DFT results

baddeleyite-type hafnium oxide, Mg_Hf-Zr_Hf, charge -1, spin 1/2, about C1 symmetry, nucleus: Hf with 7 O at 2.03 to 2.21 Å, 2.16 Å from the atom with the most spin | HSE06 hybrid DFT (remark: this charge is never the stable one; the isotropic part lacks core polarization) | principal ¹⁷⁷Hf hyperfine value (smallest in size): -18.2 MHz | principal ¹⁷⁷Hf hyperfine value (middle in size): -19.0 MHz | principal ¹⁷⁷Hf hyperfine value (largest in size): -21.2 MHz
monoclinic gallium oxide, Fe_Ga-Hf_Ga, charge +1, spin 5/2, on the Ga site with 6 O at a mean 2.00 Å and the Ga site with 6 O at a mean 2.00 Å, about C1 symmetry, nucleus: Hf with 6 O at 2.01 to 2.15 Å, part of the defect, 3.13 Å from the atom with the most spin | HSE06 hybrid DFT (remark: hardly checked against measurements for such a metal; the isotropic part lacks core polarization) | principal ¹⁷⁷Hf hyperfine value (smallest in size): 1.26 MHz | principal ¹⁷⁷Hf hyperfine value (middle in size): 1.45 MHz | principal ¹⁷⁷Hf hyperfine value (largest in size): 1.70 MHz
HfZrO4 [Pc], C on O's site next to La on Hf's site, polar orthorhombic phase, Hf and Zr in alternate (001) planes, charge 0, spin 1/2, on the O site with 2 Hf and 2 Zr at a mean 2.19 Å, about C1 symmetry, nucleus: Hf with 6 O at 2.00 to 2.30 Å and 1 C at 2.17 Å, 2.17 Å from the atom with the most spin | HSE06 hybrid DFT (remark: this charge is never the stable one; the isotropic part lacks core polarization) | principal ¹⁷⁷Hf hyperfine value (smallest in size): 0.90 MHz | principal ¹⁷⁷Hf hyperfine value (middle in size): 2.06 MHz | principal ¹⁷⁷Hf hyperfine value (largest in size): 7.64 MHz
zircon-type hafnium silicate, Al_Si-P_Si, charge +1, spin 1/2, about Cs symmetry, nucleus: Hf with 8 O at 2.10 to 2.33 Å, 2.33 Å from the atom with the most spin | HSE06 hybrid DFT (remark: the isotropic part lacks core polarization) | principal ¹⁷⁷Hf hyperfine value (smallest in size): -10.1 MHz | principal ¹⁷⁷Hf hyperfine value (middle in size): -10.4 MHz | principal ¹⁷⁷Hf hyperfine value (largest in size): -11.8 MHz
α-alumina [No. 167], Hf_Al-Vac_Al, charge -1, spin 1/2, about C1 symmetry, nucleus: Hf with 6 O at 1.89 to 2.23 Å, part of the defect, 7.06 Å from the atom with the most spin | HSE06 hybrid DFT (remark: the isotropic part lacks core polarization) | principal ¹⁷⁷Hf hyperfine value (smallest in size): -0.03 MHz | principal ¹⁷⁷Hf hyperfine value (middle in size): -0.10 MHz | principal ¹⁷⁷Hf hyperfine value (largest in size): -0.12 MHz